| Crystal | Symmetry | System | Theory | Result |
|---|---|---|---|---|
| W2S3Se | Cm | at 2 GPa | PBE+D3(BJ) | a 12.14 Å; unit-cell edge length b 3.173 Å; unit-cell parameter c 5.490 Å; density 8.624 g/cm³; average distance from each atom to its closest neighbor 2.421 Å; shortest bond length from W to its first coordination sphere 2.398 Å |
| GaBNSb | R3m | - | rev-vdW-DF2 | density 6.290 g/cm³; average distance from each atom to its closest neighbor 2.033 Å; a 2.814 Å; unit-cell parameter c 24.97 Å; average N-site bond length (3 nearest neighbors) 1.651 Å |